Calculated properties

With rev-vdW-DF2//r²SCAN+rVV10, we obtain for the removal of one surface atom as NH3(g) on HF-adsorbed β-Si3N4(0001) (1.3 HF per nm², starting termination 6.0 F and 6.0 NH per nm²) (in-plane supercell area: 1.50 nm2) (remark: not checked against measurements; a rebuilt layer, which a real surface needn't reach; an upper bound) a removal energy of the most easily removed site found, with surface species providing any ligands of 3.62 eV.
Calculations on the vacancy–C complex (Va_O–C_O) in low quartz (SiO2) (total magnetic moment 1 μB for q = +1 and 2 μB for q = 0) with HISS (remark: the spin is unsure; a lower electronic state was found; such values missed their lab check) yield an emission linewidth at 0 K for hole capture by the 0 charge state of 0.76 eV.
Calculations on the S–S complex (S_O–S_O) in β-Ga2O3 (C2/m) (charge +1, spin 1/2, on the O site with 3 Ga at a mean 1.91 Å and the O site with 3 Ga at a mean 1.91 Å, about Ci symmetry, nucleus: Ga with 5 O at 1.93 to 2.09 Å and 1 S at 2.36 Å, 2.36 Å from the atom with the most spin, mean of 2 alike) with PBEsol on HSE06 geometries (remark: this charge is never the stable one; the isotropic part lacks core polarization) yield a gallium-69 contact hyperfine constant of 230 MHz and an anisotropic part (A∥ − a_iso)/2 of the ⁶⁹Ga hyperfine interaction of 15.1 MHz.
Calculations on the etch step O2(g) → 2 O (each on 1 Ti) (O2 breaking its O-O bond) on adsorbate-free TiN(100) (in-plane supercell area: 1.16 nm2) with RPBE//r²SCAN+rVV10 (remark: not checked against measurements) yield a ΔE‡ relative to the adsorbed state of 0.18 eV, a ΔE_TS (relative to the separated reactants) of -2.23 eV and a reverse activation energy of 3.16 eV.
Calculations on a surface Zn atom (bonded to 3 F and O, and to Cl of the adsorbate; 1.4 Å below the adsorbate-free surface's top heavy atom) beside intact adsorbed HfCl4 on fluorinated wurtzite ZnO(10-10), with 11.9 F per nm² (coverage 0.75 per nm²) with HSE06 ΔSCF on r²SCAN+rVV10 geometries (remark: its lab check passed, but had no case like this; the surface is metastable, as it has a lower form; its calibration, in a metal, may not carry over; at best metastable, as a reacted form is lower; a bond of the surface opens) yield a Zn 2p3/2 binding energy (referenced to the vacuum level of the adsorbate-free surface, calibrated to one measured line) of 1028.60 eV.
Calculations on Mn on the Zr site in monoclinic ZrO2 (defect charge 0, electron spin 3/2, point symmetry ~C1) with r²SCAN on HSE06 geometries yield a total spin population on the Mn atoms of 2.93 electrons, a total spin population on the O atoms of 0.04 electrons and a total spin population on the Zr atoms of 0.03 electrons.
With HSE06 ΔSCF on r²SCAN+rVV10 geometries, we obtain for a Zr atom (in C8H26N4Zr; bonded to 4 N, and to O of the surface) of reacted Zr(NMe2)4 (turned into C8H26N4Zr (with H2 from the slab, on O)) on hydroxylated monoclinic HfO2(-111), with 2.3 terminal OH, 2.3 bridging OH and 2.3 H2O per nm² (coverage 0.76 per nm²) (remark: not checked against measurements; other products may be lower; less sure for a transition metal in a compound) a Zr 3d5/2 XPS binding-energy shift relative to Zr bonded to 4 N in gas-phase tetrakis(dimethylamino)zirconium of 1.26 eV.
Calculations on interstitial H in a non-crystalline In-Ga-Zn mixed oxide (In:Ga:Zn = 10:1:1 by moles of metal) (sample #2, 177 atoms) with DD-PBE0 + transition-state theory with r²SCAN prefactors (remark: a learned potential made the glass; the activation energy is too high, to judge by measurements) yield an E_a from an Arrhenius fit of the defect diffusivity over 100–400 °C, charge state +1 of 1.36 eV and a log10 of the pre-exponential factor of the diffusion coefficient in cm²/s, q = +1, from 100 to 400 °C of -1.2.
Calculations on the W_Ru-N_i pair in Ru (P6_3/mmc) (supercell size: 96 sites) with RPBE on rescaled r²SCAN geometries (remark: not checked against measurements) yield a binding energy of the lowest-energy configuration found (positive = attractive) of 0.309 eV.
Calculations on the reaction Rh(MeCp)* → Rh* + (MeCp)* on Rh(100) with harmonic transition-state theory on r²SCAN+rVV10//rev-vdW-DF2 (remark: the same calculation in rev-vdW-DF2 missed its lab check on barriers) yield a log₁₀(k_−1/s⁻¹), reverse step, per site with θ = 1 for each reacting adsorbate, T = 300 °C of 9.7.
With optB88-vdW//rev-vdW-DF2, we obtain for the reaction SiH3N(CH3)2* → N(CH3)2* + SiH3* on Si-terminated NiSi2(111) precovered with 3.5 N(CH3)2 per nm² (periodic surface cell of 1.15 square nanometres) (remark: the same calculation in rev-vdW-DF2 missed its lab check on clean surfaces' barriers; the layer rearranges into a higher form than its reference, and a lower one may exist) an energy barrier for the surface reaction from the adsorbed initial state of 1.56 eV and an apparent activation barrier, referenced to the gas-phase reactant of 0.92 eV.
Calculations on a C atom (bonded to H and 2 C, and to 2 Ta of the surface) of intact adsorbed hexafluoroacetylacetone (enol) on bare Ta(110) surface (at a coverage of 0.81/nm²) with PBEsol ΔSCF on r²SCAN+rVV10 geometries (remark: its lab check passed, but had no case like this) yield a C 1s binding energy (referenced to the Fermi level, calibrated to one measured line) of 284.59 eV.
Calculations on La/P co-substituted Hf0.5Zr0.5O2 (monoclinic, P21/c) with cation fractions of 3.12% and 3.12%, respectively (fully relaxed Hf15Zr15LaPO64 supercell, one special quasi-random structure) with r2SCAN yield a mean static dielectric constant at fixed strain of 19.9, a lowest principal static dielectric constant at constant strain of 16.8, an intermediate principal low-frequency dielectric constant at constant strain, ionic plus electronic of 20.8 and a maximum principal value of the clamped static dielectric tensor (constant strain) of 22.2.
With PBEsol ΔSCF on r²SCAN+rVV10 geometries, we obtain for a Cl atom (no bond to the surface; accepting an H bond from O) of reacted Cl2 (split into Cl (on Ge) and Cl (with no bond to the surface)) on dimerized Ge(100) (2×1) fully covered by OH/H pairs, one per dimer, with the OH groups in line along one side of the row (at a coverage of 0.78/nm²) (remark: other products may be lower) a Cl 2p3/2 binding energy (referenced to the vacuum level of the adsorbate-free surface, calibrated to one measured line) of 201.90 eV.
Calculations on gaseous Al(CH3C(O)O)(CH3)Cl with ωB97X-D3(BJ) yield an electric dipole moment of 3.88 D.
With r²SCAN+rVV10, we obtain for one Xe atom in amorphous GeS2 (at one cell's bottleneck, centred 2.1 Å from the nearest atom of the undisturbed glass, closest contact Xe to S 3.35 Å, at the transition state) (remark: a learned potential made the glass; bonds of the glass change; the top is approximate, as no saddle converged) an ω_harm of the guest (highest mode, fixed host) of 100 cm⁻¹ and a 2nd highest guest harmonic frequency in the frozen-host approximation of 60 cm⁻¹.
With HSE06 on r²SCAN geometries, we obtain for hexagonal GaN (P63mc) with Sn substituting for 2.78% of the N atoms (1.2×10²¹ cm⁻³) (without spin-orbit coupling, periodic arrangement of neutral dopant atoms, undoped bulk r2SCAN cell dimensions) (remark: not checked against measurements) a doped-to-pristine valence band velocity ratio with band folding removed, at the level reached by one hole per dopant of 0.95, a spectral weight kept by the valence band after unfolding, at the nominal E_F for one hole per dopant of 71 %, a Sn-projected weight of the valence band at the energy reached by one hole per dopant of 0.3 % and a fraction of undoped valence-band states on the atom that the dopant replaces, at E_F for one hole per dopant of 2.1 %.
Calculations on a surface W atom (bonded to H and 10 W, and to C of the adsorbate; level with the adsorbate-free surface's top heavy atom; one of 2 alike) beside the adsorbed product of the step GaMe3 → GaMe2* + Me* on bare W(110) (coverage 0.88 per nm²) with RPBE ΔSCF on r²SCAN+rVV10 geometries (remark: its lab check passed, but had no case like this; the product may have lower forms) yield a W 4f7/2 binding energy (referenced to the Fermi level, calibrated to one measured line) of 31.24 eV and a ΔE_B(W 4f7/2) relative to the substrate line of -0.15 eV.
Calculations on the vacancy–S complex (Va_N–S_N) in wurtzite AlN (charge -1, spin 1/2, about C1 symmetry, nucleus: Al with 3 N at 1.94 to 1.97 Å, with the most spin) with DD-PBE0 on HSE06 geometries (remark: the isotropic part lacks core polarization) yield an isotropic ²⁷Al HFCC of 356 MHz and an axial part b of the aluminum-27 hyperfine interaction (A∥ = A_iso + 2b) of 17.8 MHz.
Calculations on the gas-phase reaction of the rhodium amidinate complex Rh(Me-amd)(CO)2 with atomic oxygen to form Rh(CH3NC(CH3)NCH2)(CO)2 and OH (Me-amd: N,N'-dimethylacetamidinate) with ωB97X-D3(BJ) yield a Hirshfeld atomic charge of rhodium in product 1 of 0.19 e, an O–H internuclear separation for the new bond in the second-listed product of 0.98 Å, a Mayer bond order of the new O-H bond in the second product of 0.99 and a Hirshfeld charge at the O center of the second product of -0.17 e.
Calculations on an O atom (bonded to 2 In and 1 Ga; 3.32 Å from the defect) at an O vacancy (charge 0; the missing O was bonded to 1 In and 2 Ga; nearest metals Ga at 1.5 Å, Ga at 1.7 Å, In at 2.7 Å, Ga at 3.3 Å and Zn at 3.6 Å) in amorphous In-Ga-Zn oxide (In:Ga:Zn = 3:2:1) with HSE06 on r²SCAN geometries (remark: such values missed their lab check; a learned potential made the glass) yield a ¹⁷O quadrupolar coupling constant C_Q of 5.73 MHz.
With HSE06, we obtain for Fe on the Hf site in zircon-type HfSiO4 (lowest-energy configuration for each charge state) (remark: the supercell may bias an open shell's anisotropy; not checked against measurements) a ΔE_form at ε_vol = -1.5% (hydrostatic), q = -1, E_F at VBM of -64 meV, a ΔE_form at ε_vol = +1.5% (hydrostatic), q = -1, E_F at VBM of 50 meV, a formation energy at -2% (001) biaxial strain relative to the unstrained crystal, charge state -1, Fermi level at the valence band maximum of -245 meV, a formation energy at +2% (001) biaxial strain relative to the unstrained crystal, charge state -1, Fermi level at the valence band maximum of 111 meV, a formation energy at -1% strain under [100] uniaxial stress relative to the unstrained crystal, charge state -1, energetically most favourable orientation, Fermi level at the valence band maximum of -52 meV and a formation energy at +1% strain under [100] uniaxial stress relative to the unstrained crystal, charge state -1, energetically most favourable orientation, Fermi level at the valence band maximum of 35 meV.
With r²SCAN + one-dimensional multiphonon theory with HSE06 coupling, we obtain for S on the O site in ordered Hf0.5Zr0.5O2 (Pc) (at an O site coordinated by 2 Hf and 1 Zr (mean distance 2.11 Å), magnetic moment 0 μB in charge state +4 and 1 μB in charge state +3, metastable configuration in charge state +4) (remark: it has rearranged away from the named sites; one charge is never the lowest (negative U); the host also self-traps holes; the repulsion is overstated; such values missed their lab check badly, and real capture can be far faster) a direct nonradiative multiphonon hole capture cross section at T = 300 K, initial charge state +3 of 8.2e-22 cm².
With DD-PBE0 on HSE06 geometries, we obtain for the Mn–B complex (Mn_Ga–B_Ga) in hexagonal GaN (charge 0, spin 2, about C1 symmetry, nucleus: Ga with 4 N at 1.95 to 1.96 Å, 3.18 Å from the atom with the most spin) (remark: the sign means little, as η is near 1) a nuclear quadrupole coupling constant (NQCC) of gallium-69 of 1.57 MHz.